Calculated properties

r²SCAN gives Sr₂YF₈ (P-1) a mean Bader atomic volume of strontium of 15.5 Å3, a mean Bader atomic volume of yttrium of 12.1 Å3 and a mean Bader atomic volume of fluorine of 13.5 Å3.